compound; space group; case; method; result
TlCdBr3; Pnma; (001) surface, 15.2 Å film; HISS; CBM depth below vacuum 3.24 eV
orthorhombic Pd₆AuCu₂Sn₃; Pmmm; -; DFT-PBEsol; density of states within about 0.4 eV of the Fermi energy 0.420 states/eV per atom